{"formula": "interstitial O near the interface of amorphous HfO2 on amorphous InGaZnO4", "case": "3.8 Å into the amorphous HfO2 from interface 1, bonded to 3 Hf at charge +2, bonded to 1 Ga + 2 Hf + 1 In at charge -2", "xc": "TASK", "remark": "one site in one model; a metastable level in HSE06; the defect moves or rebonds away from this site; the same calculation in HSE06 missed its lab check", "Fermi level above the amorphous InGaZnO₄ VBM at which charge states 0 and -1 have equal formation energy [eV]": 1.98}
{"formula": "N on O's site with added H near the interface of amorphous SiO2 on amorphous InGaZnO4", "case": "6.5 Å into the amorphous InGaZnO4 from interface 1", "xc": "HISS", "remark": "one site in one model; one charge is only metastable; the glass itself may hold the carrier; the passivant doesn't stay bonded at the defect; includes a wider rearrangement of the stack; an unsure charge correction; the same calculation in HSE06 missed its lab check", "Fermi level above the amorphous InGaZnO₄ VBM at which charge states +5 and +4 have equal formation energy [eV]": 3.90}
{"formula": "V_O + Se near the interface of a-Al₂O₃ on a-InGaZnO₄", "case": "0.2 Å into the amorphous InGaZnO4 from interface 1", "xc": "HISS", "remark": "one site in one model; a metastable level in HSE06; the glass itself may hold the carrier; includes a wider rearrangement of the stack; its depth differs with its charge; the same calculation in HSE06 missed its lab check", "Fermi level above the amorphous InGaZnO₄ VBM at which charge states +2 and +1 have equal formation energy [eV]": 3.47}